1. ZrTaN3 (R-3): r2SCAN meta-GGA theoretical energy band gap 1.96 eV
2. yttrium oxide (I-42d, No. 122): r2SCAN meta-GGA shear elastic modulus 58 GPa, E-modulus 152 GPa; vs measured: Y2O3 (Ia-3): Young's modulus = 173 GPa (polycrystal, 293 K); Y2O3 (cubic, Ia-3): shear modulus = 65.5 GPa (polycrystal, 298 K, resonance)